Computed values

## baddeleyite-type hafnia, sodium substituting for hafnium, spin magnetic moments of 0 and 1 μB in charge states -1 and -2, respectively
HSE06 results
remark: one charge is never the lowest (negative U)
total mass-weighted distortion ΔQ (-1/-2): 7.09 amu^½ Å
ΔR_max between charge states -1 and -2: 1.52 angstrom